- EuF2 in Fm-3m: revPBE isotropic modulus of rigidity 26.9 GPa, orientation-averaged Young's modulus 69.7 GPa, effective isotropic Poisson ratio 0.296, second-order elastic constant C11 102 GPa, second-order elastic constant C12 34.3 GPa, second-order elastic constant C13 34.3 GPa [observed: shear modulus 30.79 GPa (fluorite, single crystal, 300 K, Hill average of single-crystal constants, ultrasonic pulse), Poisson's ratio 0.294 (fluorite, single crystal, 300 K, Hill average of single-crystal constants, ultrasonic pulse), C11 107.4 GPa (fluorite, single crystal, 300 K, ultrasonic), C12 50.1 GPa (fluorite, single crystal, 77 K, ultrasonic)]